First-principles data

| Crystal | Space group | Theory | Calculated direct gap Eg^dir [eV] |
|---|---|---|---|
| RbAu3S2 | P-3m1 | HSE06 | 3.02 |